Computed values

Q: What does DFT (r2SCAN) give for BaZn13 (Fm-3c)?
A: The E_form is -0.22 eV atom⁻¹.

Q: What does DFT-PBEsol give for Lu4Os (I4/mmm)?
A: The crystallographic density Dx is 12.32 g/cc and the D(EF) is 0.86 per eV per atom.